Relaxed structures from a DFT study of Ti on In's site at the In core of the 90° Shockley partial in InP (F-43m)

They can include metastable forms and reference structures, such as a clean host or a free molecule. Learned potentials proposed many of the starting structures, and made any amorphous part.

The defect in the dipole's cell (In287P288Ti, charge +1), relaxed in r2SCAN:
576
Lattice="20.4103 -20.5032 0.021 22.9027 20.5032 -0.0398 0 0 16.707" pbc="T T T"
P 11.417 -10.667 0.023
P 21.138 -7.261 0.002
P 28.304 -7.266 0.001
In 8.963 -6.396 0.017
In 23.548 -6.399 0
In 30.704 -6.433 0.023
P 30.783 -3.867 0.009
P 37.694 -3.933 -0.001
P 8.879 -3.839 0.018
P 23.697 -3.838 -0.004
In 3.967 -2.977 0.006
In 18.935 -2.986 -0.004
P 19.355 -0.451 -0.007
In 1.097 0.436 -0.001
Ti 8.232 0.426 0.036
P 36.876 2.936 -0.007
P 22.067 2.99 -0.011
In 17.363 3.89 -0.003
In 24.485 3.867 -0.013
P 17.432 6.434 0.004
P 24.597 6.423 -0.006
P 31.882 6.361 0.039
In 19.826 7.277 -0.005
In 27.018 7.268 0
In 34.305 7.251 -0.006
P 12.642 9.779 -0.014
P 19.84 9.829 0.003
P 27.053 9.831 -0.006
In 15.038 10.619 0.032
In 22.236 10.692 -0.009
In 29.472 10.685 0.008
P 22.187 13.251 -0.015
P 29.444 13.252 -0.015
In 17.391 14.022 -0.004
In 24.591 14.105 -0.021
In 19.639 17.492 -0.032
P 3.524 -0.442 0.059
In 31.865 3.781 0.113
P 15.005 13.169 0.088
In 14.51 0.586 0.169
In 33.186 -3.089 0.289
P 33.934 -0.617 0.902
In 11.999 0.592 1.464
P 36.007 -0.63 1.743
P 12.761 -3.722 1.942
In 12.676 -6.308 2.033
P 30.051 -0.498 2.006
In 25.385 0.446 1.991
In 40.847 0.45 2.039
P 11.407 3.035 2.017
In 6.751 3.885 2.03
In 9.066 7.28 2.03
In 23.227 17.511 2.048
P 22.844 20.058 2.044
P 17.622 -17.506 2.089
In 20.03 -16.643 2.095
P 19.909 -14.091 2.093
P 27.088 -14.074 2.055
In 15.028 -13.265 2.098
In 22.313 -13.234 2.092
P 15.036 -10.685 2.094
P 22.285 -10.68 2.088
P 29.448 -10.684 2.075
In 31.859 -9.902 2.088
In 10.216 -9.77 2.119
In 17.463 -9.823 2.095
In 24.685 -9.821 2.089
P 31.845 -7.364 2.092
P 17.519 -7.256 2.1
P 24.722 -7.267 2.086
P 10.236 -7.182 2.11
In 19.946 -6.404 2.092
In 27.122 -6.422 2.085
P 27.229 -3.864 2.076
P 5.244 -3.792 2.103
P 20.101 -3.843 2.097
In 36.515 -3.144 2.102
In 22.526 -2.968 2.08
In 29.624 -3.04 2.094
In 7.673 -2.907 2.117
In 15.287 -2.928 2.058
P 15.865 -0.43 2.103
P 22.943 -0.427 2.058
P 7.309 -0.322 2.134
In 4.794 0.447 2.094
In 18.253 0.429 2.099
P 4.387 2.984 2.064
P 18.498 2.982 2.083
P 25.705 2.994 2.062
In 35.542 3.721 2.08
In 28.161 3.825 2.072
In 13.775 3.94 2.053
In 20.894 3.855 2.082
P 35.506 6.318 2.069
P 21.002 6.412 2.085
P 28.241 6.394 2.081
P 13.833 6.47 2.082
In 30.674 7.239 2.132
In 16.241 7.26 2.092
In 23.403 7.283 2.084
P 16.243 9.804 2.115
P 23.44 9.844 2.082
P 30.705 9.822 2.096
In 18.634 10.66 2.093
In 25.85 10.705 2.082
P 18.587 13.213 2.094
P 25.823 13.271 2.071
In 20.972 14.085 2.075
In 28.24 14.14 2.077
P 20.841 16.642 2.057
In 34.226 -6.543 2.222
P 33.032 2.885 2.251
P 34.167 -4.004 2.41
In 32.353 0.415 2.651
P 12.3 -0.423 3.851
In 28.83 0.428 4.038
In 37.085 0.427 3.992
In 11.64 -2.888 4.096
P 3.568 -0.439 4.15
P 26.444 -0.439 4.129
P 39.566 -0.438 4.056
In 1.149 0.437 4.139
P 14.915 2.975 4.122
P 36.848 2.971 4.149
P 7.865 3.101 4.142
In 39.286 3.84 4.13
In 10.254 3.941 4.12
P 10.254 6.479 4.121
P 24.447 16.654 4.139
In 19.64 17.525 4.133
P 21.228 -17.518 4.177
In 23.623 -16.654 4.184
P 16.274 -14.103 4.18
P 23.506 -14.104 4.176
In 25.903 -13.259 4.167
In 18.694 -13.244 4.18
P 11.422 -10.681 4.198
P 18.676 -10.685 4.178
P 25.857 -10.707 4.17
In 28.251 -9.874 4.169
In 13.835 -9.769 4.174
In 21.089 -9.828 4.177
P 21.141 -7.27 4.175
P 28.25 -7.333 4.174
P 13.863 -7.183 4.155
In 30.662 -6.595 4.187
In 16.314 -6.364 4.182
In 23.547 -6.403 4.172
In 9.027 -6.233 4.192
P 30.643 -4.071 4.166
P 37.706 -3.905 4.204
P 16.432 -3.799 4.19
P 23.688 -3.847 4.167
P 9.062 -3.616 4.196
In 3.947 -2.985 4.183
In 18.901 -2.965 4.178
In 26.093 -2.986 4.161
P 19.342 -0.431 4.226
In 14.698 0.408 4.194
In 21.779 0.437 4.172
P 29.355 2.948 4.183
P 22.08 2.988 4.164
In 17.307 3.834 4.164
In 24.5 3.857 4.154
P 17.404 6.391 4.18
P 24.613 6.42 4.164
P 31.878 6.352 4.244
In 34.309 7.235 4.166
In 12.652 7.289 4.171
In 19.801 7.25 4.172
In 27.032 7.282 4.166
P 12.64 9.826 4.174
P 19.828 9.807 4.176
P 27.079 9.852 4.165
In 15.051 10.612 4.211
In 22.223 10.679 4.17
In 29.501 10.733 4.174
P 22.178 13.237 4.163
P 29.51 13.318 4.159
In 17.395 14.042 4.188
In 24.58 14.097 4.157
In 31.849 3.773 4.333
P 15.028 13.152 4.264
In 8.364 0.591 4.379
In 32.929 -3.126 4.489
P 32.255 -0.636 5.129
In 10.852 0.587 5.664
P 30.175 -0.632 5.949
P 36.127 -0.502 6.139
In 40.826 0.434 6.142
In 29.585 -3.127 6.239
In 25.353 0.461 6.244
P 11.425 3.037 6.178
In 20.885 3.841 6.249
In 13.817 3.861 6.226
In 28.126 3.856 6.244
P 13.833 6.415 6.24
In 9.065 7.279 6.222
P 25.803 13.243 6.243
In 20.974 14.094 6.248
In 28.215 14.103 6.242
P 20.838 16.654 6.224
In 23.226 17.523 6.225
P 22.862 20.075 6.183
P 17.6 -17.517 6.26
In 20.016 -16.659 6.264
P 19.902 -14.103 6.269
P 27.082 -14.067 6.273
In 15.071 -13.221 6.27
In 22.309 -13.247 6.267
P 15.053 -10.654 6.259
P 22.278 -10.691 6.266
P 29.45 -10.68 6.26
In 31.855 -9.877 6.289
In 10.215 -9.764 6.281
In 17.479 -9.813 6.265
In 24.678 -9.833 6.256
P 17.53 -7.253 6.257
P 24.709 -7.279 6.262
P 31.846 -7.338 6.299
P 10.229 -7.174 6.277
In 27.111 -6.451 6.265
In 19.955 -6.402 6.262
In 12.671 -6.302 6.265
P 27.193 -3.897 6.261
P 5.201 -3.846 6.263
P 20.106 -3.847 6.255
P 12.74 -3.716 6.272
In 36.51 -3.05 6.276
In 22.53 -2.976 6.257
In 7.608 -2.922 6.267
In 15.248 -2.912 6.3
P 6.985 -0.433 6.303
P 22.944 -0.436 6.258
In 4.619 0.43 6.294
In 18.11 0.433 6.306
P 4.373 2.985 6.258
P 18.477 2.977 6.255
P 25.686 3.005 6.253
In 35.637 3.844 6.281
In 6.743 3.889 6.261
P 20.997 6.401 6.258
P 28.23 6.416 6.262
P 35.556 6.405 6.256
In 16.229 7.246 6.271
In 23.401 7.267 6.251
In 30.661 7.267 6.307
P 16.242 9.795 6.297
P 23.432 9.827 6.255
P 30.7 9.842 6.27
In 18.635 10.648 6.265
In 25.843 10.682 6.252
P 18.595 13.2 6.266
In 34.238 -6.531 6.368
P 15.644 -0.374 6.414
P 33.218 2.94 6.432
P 34.193 -3.987 6.486
In 33.846 0.464 6.823
P 10.566 -0.438 8.035
In 29.127 0.436 8.191
In 37.368 0.403 8.17
In 25.891 -13.2 8.345
P 25.874 -10.653 8.349
In 28.278 -9.819 8.346
P 13.893 -7.227 8.33
In 16.335 -6.395 8.35
P 16.484 -3.841 8.344
P 23.697 -3.839 8.348
In 18.931 -2.984 8.35
In 26.103 -2.96 8.342
In 11.27 -2.906 8.262
P 39.759 -0.451 8.281
P 19.355 -0.45 8.343
P 26.639 -0.431 8.259
In 21.762 0.442 8.328
P 36.88 2.935 8.347
P 7.927 2.983 8.323
P 22.067 2.99 8.342
P 29.389 2.978 8.311
P 14.994 3.105 8.337
In 10.287 3.898 8.277
In 17.373 3.9 8.349
In 24.485 3.866 8.34
In 39.293 3.853 8.325
P 10.254 6.442 8.301
P 24.597 6.421 8.347
In 12.655 7.252 8.326
In 19.831 7.282 8.349
In 34.304 7.255 8.347
P 12.649 9.792 8.339
P 27.052 9.828 8.348
In 22.236 10.693 8.344
P 29.44 13.248 8.339
P 22.183 13.251 8.338
In 17.395 14.026 8.35
In 24.587 14.103 8.332
P 24.454 16.66 8.315
In 19.644 17.494 8.322
P 21.212 -17.521 8.357
In 23.603 -16.651 8.359
P 16.28 -14.091 8.362
P 23.508 -14.095 8.356
In 18.701 -13.237 8.36
P 11.414 -10.662 8.377
P 18.676 -10.676 8.357
In 13.841 -9.798 8.353
In 21.091 -9.822 8.355
P 21.139 -7.262 8.355
P 28.305 -7.266 8.355
In 8.949 -6.368 8.37
In 23.549 -6.401 8.352
In 30.705 -6.432 8.376
P 30.785 -3.865 8.362
P 37.698 -3.929 8.353
P 8.851 -3.811 8.368
In 3.961 -2.982 8.358
P 3.528 -0.443 8.413
In 1.104 0.43 8.354
In 8.18 0.412 8.382
P 17.439 6.442 8.358
P 31.881 6.362 8.393
In 27.017 7.266 8.353
P 19.841 9.832 8.357
In 15.043 10.627 8.385
In 29.471 10.684 8.361
P 15.009 13.175 8.441
In 31.865 3.782 8.466
In 33.188 -3.088 8.642
In 14.542 0.594 8.554
P 33.937 -0.616 9.256
In 12.049 0.599 9.822
P 36.01 -0.63 10.095
P 12.753 -3.715 10.284
In 25.385 0.447 10.344
P 17.625 -17.507 10.444
In 20.034 -16.646 10.45
P 19.912 -14.093 10.447
P 27.081 -14.059 10.419
In 22.317 -13.237 10.444
P 15.036 -10.684 10.447
P 22.286 -10.682 10.441
P 29.449 -10.681 10.43
In 31.86 -9.899 10.441
In 17.464 -9.823 10.447
In 24.687 -9.823 10.443
P 31.846 -7.362 10.446
P 24.723 -7.268 10.44
In 19.946 -6.403 10.444
In 27.122 -6.422 10.438
In 12.673 -6.296 10.385
P 27.229 -3.864 10.429
P 20.1 -3.843 10.448
In 22.526 -2.968 10.432
In 29.625 -3.04 10.447
In 15.283 -2.93 10.411
P 30.051 -0.498 10.359
P 22.943 -0.426 10.41
In 40.858 0.449 10.398
P 4.382 2.982 10.42
P 11.419 3.041 10.367
P 18.502 2.983 10.437
P 25.706 2.994 10.416
In 35.543 3.721 10.432
In 28.161 3.826 10.426
In 6.742 3.901 10.379
In 13.782 3.946 10.4
In 20.896 3.855 10.436
P 35.507 6.319 10.421
P 21.003 6.411 10.439
P 28.241 6.394 10.436
P 13.839 6.477 10.434
In 9.064 7.282 10.381
In 16.246 7.265 10.446
In 23.403 7.281 10.438
P 23.436 9.84 10.436
In 18.637 10.663 10.447
In 25.846 10.697 10.435
P 18.588 13.215 10.448
P 25.811 13.26 10.425
In 20.974 14.087 10.43
In 28.226 14.124 10.429
P 20.843 16.644 10.412
In 23.229 17.513 10.404
P 22.859 20.061 10.41
In 15.029 -13.265 10.451
In 10.213 -9.759 10.471
P 17.519 -7.256 10.451
P 10.23 -7.168 10.459
P 5.221 -3.818 10.458
In 36.517 -3.143 10.456
In 7.64 -2.921 10.492
P 15.899 -0.442 10.473
In 4.767 0.439 10.476
In 18.274 0.427 10.462
In 30.675 7.241 10.486
P 16.246 9.809 10.469
P 30.705 9.824 10.45
In 34.227 -6.541 10.576
P 7.214 -0.383 10.602
P 33.033 2.885 10.604
P 34.169 -4.002 10.764
In 32.354 0.416 11.004
P 12.302 -0.413 12.227
In 37.085 0.428 12.345
In 11.643 -2.882 12.439
P 39.566 -0.438 12.409
In 28.83 0.428 12.391
P 21.23 -17.518 12.538
In 23.624 -16.652 12.533
P 16.274 -14.103 12.533
P 23.506 -14.102 12.534
In 25.901 -13.255 12.528
In 18.694 -13.244 12.531
P 11.422 -10.68 12.546
P 18.676 -10.685 12.53
P 25.856 -10.704 12.53
In 28.251 -9.872 12.522
In 13.835 -9.767 12.526
In 21.09 -9.828 12.528
P 21.141 -7.27 12.527
P 28.25 -7.332 12.528
P 13.863 -7.18 12.505
In 30.662 -6.594 12.541
In 16.316 -6.367 12.535
In 23.547 -6.403 12.524
P 30.643 -4.071 12.52
P 16.436 -3.804 12.54
P 23.688 -3.846 12.519
In 3.947 -2.985 12.537
In 18.904 -2.965 12.531
In 26.093 -2.985 12.515
P 26.444 -0.438 12.483
In 1.155 0.437 12.519
In 14.707 0.406 12.545
In 21.79 0.438 12.53
P 29.355 2.949 12.537
P 14.918 2.974 12.472
P 22.083 2.989 12.52
P 36.848 2.971 12.502
P 7.863 3.105 12.494
In 17.309 3.833 12.515
In 39.287 3.841 12.483
In 10.259 3.939 12.461
In 24.501 3.858 12.509
P 17.406 6.391 12.534
P 24.614 6.421 12.519
P 10.254 6.477 12.472
In 34.309 7.235 12.516
In 12.652 7.288 12.52
In 19.802 7.251 12.526
In 27.033 7.283 12.52
P 12.64 9.826 12.528
P 19.829 9.807 12.531
P 27.08 9.853 12.519
In 22.224 10.679 12.525
In 29.502 10.734 12.53
P 22.179 13.238 12.518
P 29.511 13.319 12.512
In 17.395 14.042 12.542
In 24.581 14.097 12.511
P 24.447 16.655 12.498
In 19.64 17.525 12.488
In 9.029 -6.232 12.551
P 37.706 -3.905 12.559
P 9.065 -3.613 12.557
P 3.577 -0.436 12.553
P 19.357 -0.433 12.589
P 31.878 6.353 12.597
In 15.05 10.613 12.565
P 15.028 13.152 12.618
In 8.339 0.59 12.714
In 31.848 3.773 12.686
In 32.928 -3.126 12.843
P 32.253 -0.636 13.481
In 10.805 0.605 14.003
P 30.174 -0.632 14.302
P 36.123 -0.503 14.49
In 40.817 0.435 14.499
P 11.424 3.033 14.529
P 22.85 20.073 14.546
P 17.599 -17.516 14.615
In 20.014 -16.656 14.619
P 19.899 -14.1 14.623
P 27.087 -14.07 14.636
In 15.07 -13.221 14.622
In 22.305 -13.244 14.62
P 15.053 -10.654 14.61
P 22.276 -10.688 14.62
P 29.45 -10.681 14.614
In 31.855 -9.879 14.642
In 10.219 -9.773 14.633
In 17.479 -9.813 14.617
In 24.676 -9.829 14.613
P 17.532 -7.254 14.61
P 24.708 -7.276 14.616
P 10.236 -7.184 14.627
In 27.11 -6.45 14.618
In 19.956 -6.403 14.615
In 12.675 -6.305 14.619
P 27.192 -3.897 14.615
P 5.224 -3.817 14.619
P 20.108 -3.848 14.608
P 12.75 -3.712 14.617
In 29.585 -3.127 14.592
In 36.508 -3.051 14.63
In 22.532 -2.976 14.611
In 7.645 -2.922 14.646
P 22.95 -0.437 14.617
In 25.357 0.461 14.6
P 4.381 2.998 14.618
P 18.476 2.978 14.61
P 25.687 3.005 14.608
In 20.886 3.842 14.604
In 35.636 3.844 14.633
In 6.754 3.889 14.611
In 13.819 3.858 14.572
In 28.127 3.856 14.598
P 13.828 6.41 14.591
P 20.998 6.403 14.612
P 28.231 6.417 14.617
P 35.555 6.405 14.608
In 16.226 7.243 14.623
In 9.068 7.279 14.572
In 23.403 7.271 14.605
P 23.438 9.833 14.609
P 30.701 9.842 14.624
In 18.633 10.646 14.62
In 25.849 10.691 14.606
P 18.595 13.198 14.62
P 25.815 13.256 14.597
In 20.973 14.093 14.603
In 28.231 14.12 14.594
P 20.838 16.653 14.58
In 23.225 17.523 14.582
P 31.846 -7.34 14.653
In 34.237 -6.532 14.721
In 15.261 -2.916 14.651
In 18.119 0.434 14.662
In 4.643 0.453 14.682
In 30.662 7.267 14.661
P 16.239 9.791 14.651
P 34.192 -3.988 14.84
P 7.064 -0.385 14.835
P 15.65 -0.379 14.764
P 33.217 2.94 14.785
In 33.844 0.464 15.176
P 10.431 -0.475 16.394
In 29.128 0.436 16.546
In 37.36 0.404 16.523
In 11.3 -2.944 16.622
P 39.748 -0.454 16.633
P 26.641 -0.432 16.614
In 10.284 3.876 16.627
P 21.214 -17.515 16.71
In 23.604 -16.641 16.717
P 16.277 -14.09 16.715
P 23.506 -14.088 16.71
In 18.697 -13.235 16.714
In 25.89 -13.199 16.701
P 18.674 -10.674 16.711
P 25.873 -10.653 16.703
In 13.843 -9.802 16.706
In 21.089 -9.82 16.709
In 28.277 -9.82 16.7
P 13.897 -7.23 16.683
In 16.339 -6.397 16.704
P 16.488 -3.842 16.699
In 26.103 -2.96 16.696
In 21.762 0.442 16.684
P 7.928 2.858 16.672
P 29.389 2.977 16.665
P 14.977 3.095 16.691
In 39.289 3.855 16.678
P 10.24 6.422 16.653
In 12.647 7.236 16.679
P 24.461 16.662 16.668
